A sheet of CuTeMoO6 was studied in GGA-PBEsol, where its computed bandgap equals 0.0 eV. HfZrGe2O8 (P2) (+0.5% biaxial strain in the (100) plane) was studied in HSE06@PBE, where its computed bandgap equals 5.5 eV. LaYAl2O6 (P4/mmm) was studied in r²SCAN, where its computed bandgap equals 3.7 eV. Within HSE06@PBE, Ga2AlP3 (Imm2) (on the lattice of Ga2AlAs3) is found to have a computed bandgap of 1.8 eV.